Computed values

Compound, Space group, Case, Method, WF [eV]
BaAuSn3(110) surface, I4mm, -, LDA, 3.76
ZrTi2Ge(131) surface, Cmcm, -, r2SCAN+rVV10, 4.34
Mo3NiB3(130) surface, Cmcm, without spin polarization, r2SCAN, 4.85
Mg2IrAl3(10-10) surface, P63/mmc, -, r2SCAN, 3.77
Sr2F5(010) surface, Ibam, -, r2SCAN, 8.33
Sc4GaS2, Cmcm, (012) surface, r2SCAN, 3.81
CrNi3Sb4(10-14) surface, P-3m1, -, r2SCAN, 4.64
Zr3N2, Immm, (103) surface, r2SCAN+rVV10, 3.11
Bi2NiO6(100) surface, P42/mnm, -, r2SCAN, 6.75
PaTiTc2(331) surface, Fm-3m, -, r2SCAN, 3.65
MnIr3Al4(112) surface, Pmmm, -, r2SCAN, 4.89
YRhGe2(103) surface, Immm, -, r2SCAN, 4.02